First-principles data

[r²SCAN+rVV10] wurtzite Al₀.₆₇Sc₀.₃₃N doped with O (6.25% of anion sites), charge-compensated by cation vacancies (2.08% of cation sites), fully relaxed Al₃₁Sc₁₆N₄₅O₃ supercell, one special quasi-random structure: static permittivity perpendicular to c (at fixed strain) = 9.23, static permittivity along c (at fixed strain) = 12.67
[r²SCAN with HSE06 band edges] Al₇BN₈ (Cm, no. 8), As interstitial (Asᵢ), atomically ordered alloy (remark: a lower state may be missing; such peaks were too low in GaN): emission peak if radiative (electron capture at charge +2) = 1.66 eV
[detailed balance with unit sticking on RPBE//rev-vdW-DF2] WF4 adsorbed on W(110) (remark: the same calculation in rev-vdW-DF2 missed its lab check on binding energies): log10 of the desorption rate constant in s⁻¹ (200 °C) = -15.8, log10 of the desorption rate constant in s⁻¹ (300 °C) = -10.0, log10 of the desorption rate constant in s⁻¹ (400 °C) = -6.0
[HSE06 + transition-state theory with a kT/h prefactor] O vacancy near the interface of La-doped HfO2/SiO2 on Si(001), 4.8 Å into the amorphous HfO2 from interface 2, the first interface of SiO2 with HfO2, total charge +1, reaction: H in the O vacancy → the vacancy + H on a nearby anion (remark: one path at one site in one model; not checked against measurements): log10 of the zero-point-corrected forward rate per second (at 125 °C) = -21.8, log10 of the zero-point-corrected forward rate per second (at 400 °C) = -7.4